Computed values

Within PET-OMAD-S+D3(BJ) (machine-learned potential), HfSnS2Se2 [P2/m] is found to have a lowest optical phonon at the zone centre (negative if imaginary) of 57.15 cm⁻¹.
Within PBEsol, CoCu2 [Fm-3m] is found to have a lowest optical phonon at the zone centre (negative if imaginary) of 181.7 cm⁻¹.
Within PBE, Pb7S6Se [C2/m] is found to have a lowest optical phonon at the zone centre (negative if imaginary) of 29.88 cm⁻¹.
Within PET-OMat-S (machine-learned potential), TaNbP2 [Cm] is found to have a lowest optical phonon at the zone centre (negative if imaginary) of 126.9 cm⁻¹.